Sn$_2$ZrTiO$_6$ in P4mm
functional: SevenNet-0 (machine-learned potential)
volume: 14.3 Å³ per atom